Computed values

formula, symmetry, system, method, remark, result
ordered W0.75Mo0.25S2, "P-6m2, no. 187", -, PBEsol+DMFT, -, largest screened d-shell local moment in the paramagnetic phase 0.056 μB; max. instantaneous d moment 1.726 μB
CuPtBa2, "R3m, no. 160", "-2.25% biaxial strain in (0001), no Poisson relaxation", r²SCAN+SOC, -, calculated Eg 0.00 eV
FeNa2H4, "I4/mmm, no. 139", -, DFT (LDA), -, average DOS within approximately ±0.2 eV of the Fermi level 0.484 states/eV per atom; spin polarization P close to the Fermi level -80.19 %
Zr3Ca4O10, "I4/mmm, no. 139", -, DFT-PBEsol, -, average electron effective mass 0.52 m_0
RuCs2F6, "P-3m1, no. 164", -, DFT-PBEsol, -, "c44 8.39 GPa; largest atomic spin magnetic moment 1.258 μB; Poisson's ratio (Voigt–Reuss–Hill average) 0.314; speed of sound (longitudinal, polycrystalline) 2.669 km/s; polycrystalline transverse sound velocity 1.391 km/s; θD from the mean sound velocity 175.4 K"
OsSe4, "C2/m, no. 12", -, TASK, -, average DOS within approximately ±0.2 eV of the Fermi level 0.224 states/eV per atom
AlGa2Co3, "I4/mmm, no. 139", ordered I4/mmm structure with 67% unlike-atom pairs, SevenNet-0 (machine-learned potential), -, atomic volume 11.9 Å3/atom
SnPd2, "P63/mmc, no. 194", -, DFT-r2SCAN, -, average DOS within approximately ±0.2 eV of the Fermi level 0.400 states/eV per atom
UCo2Ni2In, Pm, -, r²SCAN+rVV10, -, average DOS within approximately ±0.4 eV of the Fermi level 0.995 states/eV per atom; energy relative to the ordered Imm2 structure -2.742 meV/atom
YHfGe, P4/nmm, -, DFT-r2SCAN, -, enthalpy of formation -0.76 eV per atom
Sc5Sb4Se, I4/m, "+1.5% uniaxial strain along [100], other dimensions held", DFT-r2SCAN, -, average nearest-neighbor distance ⟨dNN⟩ 2.883 Å; minimum first-shell distance around Sc 2.839 Å; longest center-to-vertex distance in the Sc coordination polyhedron 2.972 Å
Mo3TiSi8, "Pm, no. 6", -, DFT-r2SCAN, -, enthalpy of formation -0.41 eV per atom
Zn6S2SeTe3, "P3m1, no. 156", -, Stillinger-Weber (force field), -, lowest zone-center optical phonon frequency (negative if imaginary) 35.76 cm-1
SnAl2ZnN4, "I-42m, no. 121", -, DFT-r2SCAN, -, directionally averaged hole effective mass (harmonic mean) 0.494 m_0
Cu7Ni5, "Cmmm, no. 65", -, DFT-r2SCAN, doubtful, lowest zone-center optical phonon frequency (negative if imaginary) 93.97 cm-1
Ce2CuO4, I4/mmm, -, SevenNet-l3i5 (machine-learned potential), -, incompressibility 126 GPa
CuTa3Nb2Ru6, P4mm, -, DFT-r2SCAN, -, average DOS within approximately ±0.4 eV of the Fermi level 0.607 states/eV per atom
BaPdP2, Cmcm, -, TM, -, average DOS within approximately ±0.2 eV of the Fermi level 0.350 states/eV per atom
CoNiInSb, Pmma, +3% biaxial strain in the (100) plane, DFT-PBEsol, -, total magnetic moment per atom 0.19 Bohr magnetons per atom
Zn2Ge2PAs3, Amm2, -, WC, doubtful: it includes the strain energy of another functional's geometry, energy relative to the ordered C2 structure 58.62 meV/atom
Co2NbGe2, I4/mmm, -, PET-OMat-S (machine-learned potential), -, atomic volume 14.1 Å3/atom
GeSi5, "P-3m1, no. 164", uniaxially strained by -1% along [0001], GLLB-SC, -, directionally averaged hole effective mass (harmonic mean) 0.208 m_0
Sr3V2O8, R-3m, +1% biaxial strain in the (10-10) plane, DFT-PBEsol, doubtful, directionally averaged hole effective mass (harmonic mean) 2.024 m_0
SbSe, Imm2, -3% biaxial strain in the (010) plane, LAK, -, average DOS within approximately ±0.2 eV of the Fermi level 0.064 states/eV per atom